MgZn7Se8 in F-43m, Hf on Zn's site, an ordered alloy, on the 4b site with 4 Se neighbours at a mean 2.47 Å, with the pure elements as reservoirs / DFT-HSE06 (remark: a lower state may be missing; a hybrid suits this metal reservoir poorly; not checked against measurements) / formation energy (E_F = E_g/2): 0.11 eV / equilibrium charge state for a mid-gap Fermi level: 2 e / defect formation energy of the +2 charge state for E_F at the valence band edge: -2.38 eV / defect formation energy of the +1 charge state for E_F at the valence band edge: -0.67 eV
ordered Ga0.5Al0.5Sb in P-4m2, tetragonal, In_Ga center, ordered compound, μ_i set to the pure elements / r²SCAN+rVV10 with HSE06 band edges (remark: not checked against measurements) / formation energy (E_F = E_g/2): 0.07 eV / equilibrium charge state for a mid-gap Fermi level: 0.00 e
rhombohedral LaAlO3 in R-3c, rhombohedral, Hf_Al center, using elemental reference phases for the atomic chemical potentials / DFT-HSE06 (remark: a hybrid suits this metal reservoir poorly; not checked against measurements) / formation energy (E_F = E_g/2): -0.62 eV / equilibrium charge state for a mid-gap Fermi level: 1 e / defect formation energy of the +1 charge state for E_F at the valence band edge: -3.36 eV
C-type Sc2O3, Pd_Sc center, Wyckoff 8a site with 6 O neighbours, mean distance 2.12 Å, chemical potentials set to the elemental phases / rev-vdW-DF2 with HSE06 band edges (remark: not checked against measurements) / formation energy (E_F = E_g/2): 8.86 eV / equilibrium charge state for a mid-gap Fermi level: 0.00 e
zircon-type HfSiO4, Sc_Hf center, using elemental reference phases for the atomic chemical potentials / r²SCAN with HSE06 band edges (remark: not checked against measurements) / formation energy (E_F = E_g/2): 0.67 eV / equilibrium charge state for a mid-gap Fermi level: -1 e
ordered Mg0.5Zn0.5Se in P-4m2, tetragonal, Ag_Mg center, ordered compound, μ_i set to the pure elements / DFT-HSE06 (remark: a lower state may be missing; not checked against measurements) / formation energy (E_F = E_g/2): 2.88 eV / equilibrium charge state for a mid-gap Fermi level: -1 e / defect formation energy of the +1 charge state for E_F at the valence band edge: 3.40 eV / defect formation energy of the 0 charge state for E_F at the valence band edge: 3.60 eV / defect formation energy of the -1 charge state for E_F at the valence band edge: 4.35 eV
ordered AlSb0.5As0.5 in P-4m2, tetragonal, P_As center, ordered compound, μ_i set to the pure elements / rev-vdW-DF2 with HSE06 band edges (remark: not checked against measurements) / formation energy (E_F = E_g/2): -0.17 eV / equilibrium charge state for a mid-gap Fermi level: 0.00 e
cuprite (Cu2O), Sc_Cu center, using elemental reference phases for the atomic chemical potentials / DFT-HSE06 (remark: a hybrid suits this metal reservoir poorly; not checked against measurements) / formation energy (E_F = E_g/2): -2.54 eV / equilibrium charge state for a mid-gap Fermi level: 2 e / defect formation energy of the +2 charge state for E_F at the valence band edge: -4.57 eV / defect formation energy of the +1 charge state for E_F at the valence band edge: -3.38 eV / defect formation energy of the 0 charge state for E_F at the valence band edge: -1.86 eV
c-BN, Gd_B center, using elemental reference phases for the atomic chemical potentials / rev-vdW-DF2 with HSE06 band edges (remark: not converged with the cell's size; the guest's 4f shell is frozen; not checked against measurements) / formation energy (E_F = E_g/2): 10.81 eV / equilibrium charge state for a mid-gap Fermi level: 0.00 e
galena (PbS), Ni_i center, using elemental reference phases for the atomic chemical potentials / DFT-HSE06 (remark: a lower state may be missing; a hybrid suits this metal reservoir poorly; not checked against measurements) / formation energy (E_F = E_g/2): 0.75 eV / equilibrium charge state for a mid-gap Fermi level: 1 e / defect formation energy of the +2 charge state for E_F at the valence band edge: 0.30 eV / defect formation energy of the +1 charge state for E_F at the valence band edge: 0.35 eV / defect formation energy of the 0 charge state for E_F at the valence band edge: 1.06 eV
zinc-blende ZnS in F-43m, cubic, Mn_i center, using elemental reference phases for the atomic chemical potentials / rev-vdW-DF2 with HSE06 band edges (remark: a lower state may be missing; not checked against measurements) / formation energy (E_F = E_g/2): 2.20 eV / equilibrium charge state for a mid-gap Fermi level: 2 e